Computed values

AuSn2GeTe4 (space group P2/m) by r²SCAN+rVV10 -> electronic density of states N(EF) with SO coupling 0.28 per eV per atom
vanadium chromium iridium silicide (VCrIrSi) (space group F-43m) by r2SCAN -> electronic density of states N(EF) with SO coupling 0.23 per eV per atom, E_coh with spin-orbit coupling 5.26 eV atom⁻¹
lanthanum gold arsenide (LaAuAs) (space group P6_3/mmc) by r2SCAN -> electronic density of states N(EF) with SO coupling 0.09 per eV per atom
yttrium antimonide (Y5Sb4) (space group P6_3/mcm) by r²SCAN+rVV10 -> electronic density of states N(EF) with SO coupling 0.70 per eV per atom
intermetallic TaNb14Rh (space group P4/mmm) by r2SCAN -> electronic density of states N(EF) with SO coupling 1.05 per eV per atom, E_coh with spin-orbit coupling 6.45 eV atom⁻¹
intermetallic ZrMn4Pt15 (space group P4/mmm) by r2SCAN -> electronic density of states N(EF) with SO coupling 0.73 per eV per atom, E_coh with spin-orbit coupling 5.40 eV atom⁻¹
Ti6CuBi2 (space group P-62m) by r2SCAN -> electronic density of states N(EF) with SO coupling 0.69 per eV per atom
Tl2InUTe4 (space group P2/m) by r²SCAN+rVV10 -> electronic density of states N(EF) with SO coupling 0.31 per eV per atom
copper magnesium tin sulfide (CuMgSnS4) (space group Imma) by r2SCAN -> electronic density of states N(EF) with SO coupling 0.62 per eV per atom
intermetallic Ba3Rh3Sn (space group Cmcm) by r2SCAN -> electronic density of states N(EF) with SO coupling 0.61 per eV per atom
La2SbTe (space group Pmmn) by r²SCAN+rVV10 -> electronic density of states N(EF) with SO coupling 0.45 per eV per atom
ScRhSn2 (space group Cmcm) by r2SCAN -> electronic density of states N(EF) with SO coupling 0.46 per eV per atom
zirconium gold carbide (Zr3AuC2) (space group P6_3/mmc) by r2SCAN -> electronic density of states N(EF) with SO coupling 0.58 per eV per atom
Ba3Pd3Au (space group C2/m) by r2SCAN -> electronic density of states N(EF) with SO coupling 0.31 per eV per atom
HfZr2Ni3PdAs4 (space group Pm) by r2SCAN -> electronic density of states N(EF) with SO coupling 0.12 per eV per atom
intermetallic RhPdPtSn (space group Pmmm) by r2SCAN -> electronic density of states N(EF) with SO coupling 0.83 per eV per atom
platinum germanide (Pt7Ge) (space group Fm-3m) by r2SCAN -> electronic density of states N(EF) with SO coupling 0.93 per eV per atom
gold rhodium telluride (AuRhTe4) (space group P2/m) by r²SCAN+rVV10 -> electronic density of states N(EF) with SO coupling 0.25 per eV per atom
RhPd2PtSn2 (space group Pmc21) by r2SCAN -> electronic density of states N(EF) with SO coupling 0.23 per eV per atom
calcium iridium germanide (Ca2Ir3Ge) (space group R-3m) by r2SCAN -> electronic density of states N(EF) with SO coupling 0.86 per eV per atom
nickel gold germanide (Ni2AuGe4) (space group R-3m) by r2SCAN -> electronic density of states N(EF) with SO coupling 0.32 per eV per atom
intermetallic In6Sn (space group R-3) by r2SCAN -> electronic density of states N(EF) with SO coupling 0.43 per eV per atom
L12 Ag3Au by r2SCAN -> electronic density of states N(EF) with SO coupling 0.26 per eV per atom
strontium iridium boride (SrIrB) (space group Cmce) by r2SCAN -> electronic density of states N(EF) with SO coupling 0.29 per eV per atom